formula	space group	method	result
La$_{2}$Ru$_{3}$Ge	R$\bar{3}$m, #166	DFT-r2SCAN	principal EFG component V$_{zz}$ at the La site 8.19 ×10²¹ V/m²; electric field gradient asymmetry η at the lanthanum nucleus 0.00; modulus of the lanthanum nuclear quadrupole coupling e²Qq/h 40.8 MHz; highest NQR transition frequency for La 8.74 MHz; principal EFG component V$_{zz}$ at the Ru site -8.13 ×10²¹ V/m²; electric field gradient asymmetry η at the ruthenium nucleus 0.76
La6FeRh2	P21/c	DFT-r2SCAN	principal EFG component V$_{zz}$ at the Fe site -3.67 ×10²¹ V/m²; electric field gradient asymmetry η at the iron nucleus 0.41; principal EFG component V$_{zz}$ at the Rh site -9.82 ×10²¹ V/m²; electric field gradient asymmetry η at the rhodium nucleus 0.21
V2FeNiIr2Al2	P-4m2	DFT-r2SCAN	principal EFG component V$_{zz}$ at the V site -1.04 ×10²¹ V/m²; electric field gradient asymmetry η at the vanadium nucleus 0.16; modulus of the vanadium nuclear quadrupole coupling e²Qq/h 1.31 MHz; highest NQR transition frequency for V 0.279 MHz; principal EFG component V$_{zz}$ at the Fe site 1.44 ×10²¹ V/m²; electric field gradient asymmetry η at the iron nucleus 0.00
ZrZnAl	Imma, #74	DFT-r2SCAN	principal EFG component V$_{zz}$ at the Zr site 0.60 ×10²¹ V/m²; electric field gradient asymmetry η at the zirconium nucleus 0.51; modulus of the zirconium nuclear quadrupole coupling e²Qq/h 2.56 MHz; highest NQR transition frequency for Zr 0.733 MHz; principal EFG component V$_{zz}$ at the Zn site 2.59 ×10²¹ V/m²; electric field gradient asymmetry η at the zinc nucleus 0.16
Nb$_{2}$Ru$_{3}$Ga	P4/mmm, #123	DFT-r2SCAN	principal EFG component V$_{zz}$ at the Nb site 2.85 ×10²¹ V/m²; electric field gradient asymmetry η at the niobium nucleus 0.00; modulus of the niobium nuclear quadrupole coupling e²Qq/h 22.1 MHz; highest NQR transition frequency for Nb 3.68 MHz; principal EFG component V$_{zz}$ at the Ga site -4.13 ×10²¹ V/m²; electric field gradient asymmetry η at the gallium nucleus 0.00
Zr$_{6}$Zn$_{5}$Ga	Immm, #71	DFT-r2SCAN	principal EFG component V$_{zz}$ at the Ga site 0.18 ×10²¹ V/m²; electric field gradient asymmetry η at the gallium nucleus 0.51; modulus of the gallium nuclear quadrupole coupling e²Qq/h 0.736 MHz; highest NQR transition frequency for Ga 0.383 MHz
La$_{2}$Ru$_{2}$In	C2/c, #15	DFT-r2SCAN	principal EFG component V$_{zz}$ at the La site 16.2 ×10²¹ V/m²; electric field gradient asymmetry η at the lanthanum nucleus 0.67; modulus of the lanthanum nuclear quadrupole coupling e²Qq/h 80.8 MHz; highest NQR transition frequency for La 16.5 MHz; principal EFG component V$_{zz}$ at the Ru site 9.16 ×10²¹ V/m²; electric field gradient asymmetry η at the ruthenium nucleus 0.95
HfZrTiNi$_{2}$Pd$_{2}$As$_{4}$	Pm, #6	DFT-r2SCAN	principal EFG component V$_{zz}$ at the Hf site -12.1 ×10²¹ V/m²; electric field gradient asymmetry η at the hafnium nucleus 0.78; modulus of the hafnium nuclear quadrupole coupling e²Qq/h 985 MHz; highest NQR transition frequency for Hf 197 MHz; principal EFG component V$_{zz}$ at the Zr site -1.44 ×10²¹ V/m²; electric field gradient asymmetry η at the zirconium nucleus 0.00
Mg$_{8}$Ir$_{2}$Ga	C2/m, #12	DFT-r2SCAN	principal EFG component V$_{zz}$ at the Ga site 7.90 ×10²¹ V/m²; electric field gradient asymmetry η at the gallium nucleus 0.74; modulus of the gallium nuclear quadrupole coupling e²Qq/h 32.7 MHz; highest NQR transition frequency for Ga 17.8 MHz
Pd$_{3}$VTe$_{4}$	P$\bar{4}$3m, #215	r2SCAN+rVV10	principal EFG component V$_{zz}$ at the Pd site -3.33 ×10²¹ V/m²; electric field gradient asymmetry η at the palladium nucleus 0.00; modulus of the palladium nuclear quadrupole coupling e²Qq/h 53.1 MHz; highest NQR transition frequency for Pd 15.9 MHz; principal EFG component V$_{zz}$ at the V site 0.00 ×10²¹ V/m²; principal EFG component V$_{zz}$ at the Te site -20.9 ×10²¹ V/m²
Nb$_{6}$FeSn$_{2}$	P$\bar{6}$2m, #189	DFT-r2SCAN	principal EFG component V$_{zz}$ at the Fe site 3.34 ×10²¹ V/m²; electric field gradient asymmetry η at the iron nucleus 0.00; principal EFG component V$_{zz}$ at the Sn site 11.0 ×10²¹ V/m²; electric field gradient asymmetry η at the tin nucleus 0.00
Ba$_{6}$Sb$_{2}$PN	P2$_{1}$/c, #14	r2SCAN+rVV10	principal EFG component V$_{zz}$ at the N site 0.55 ×10²¹ V/m²; electric field gradient asymmetry η at the nitrogen nucleus 0.52; modulus of the nitrogen nuclear quadrupole coupling e²Qq/h 0.271 MHz; highest NQR transition frequency for N 0.238 MHz